{"formula": "Cu2Sb-type MnAlGe", "sg": "P4/nmm, no. 129", "case": "under 5 GPa pressure", "xc": "PET-OMat-S (machine-learned potential)", "lowest optical phonon at the zone centre (negative if imaginary) [cm⁻¹]": 125.2}